## P$_{2}$Rb$_{2}$Si [Ibam, orthorhombic], at the lattice parameters of K$_{2}$SiP$_{2}$
r2SCAN results
lowest zone-center optical phonon frequency (negative if imaginary): 62.70 cm^-1
mean clamped-ion dielectric constant: 5.138
mean long-wavelength refractive index: 2.267

## ClCsI$_{6}$ [R$\bar{3}$m, rhombohedral]
r2SCAN results
lowest zone-center optical phonon frequency (negative if imaginary): -67.18 cm^-1
mean clamped-ion dielectric constant: 4.311
mean long-wavelength refractive index: 2.076

## Ru2Cu2Zn3Cd [Fmmm], +1% biaxial strain in the (001) plane
r2SCAN results
lowest zone-center optical phonon frequency (negative if imaginary): 60.02 cm^-1

## Bi$_{6}$Mg$_{4}$O$_{13}$ [Amm2, orthorhombic]
MACE-MPA-0 (machine-learned potential) results
lowest zone-center optical phonon frequency (negative if imaginary): 31.77 cm^-1